When Mg8Cd23ZnSe32 (space group P-42m) is calculated with HSEsol, the computed band gap is 1.95 eV.

We ran evGW0 on α-lithium aluminum oxide (space group R-3m) and found that its computed band gap is 10.47 eV.

When Lu$_4$Sr$_3$O$_9$ (space group R3) is calculated with HSE06, the computed band gap is 5.00 eV.

When Sr$_3$Li$_4$Si$_2$N$_6$ (space group C2/m) is calculated with HSE06, the computed band gap is 3.21 eV.

When LaAsTe (space group Pnma) is calculated with r2SCANh, the computed band gap is 0.55 eV.

When Sn$_7$Be$_8$TaAs$_{16}$ (space group I-4) is calculated with r2SCANh, the computed band gap is 0.61 eV.

When V$_4$Ni$_2$O$_9$ (space group P-3c1) is calculated with HSE06, the computed band gap is 2.26 eV.

When AlIn$_7$Sb$_{24}$S$_{48}$ (space group Cm) is calculated with HSE06+D3, the computed band gap is 1.99 eV.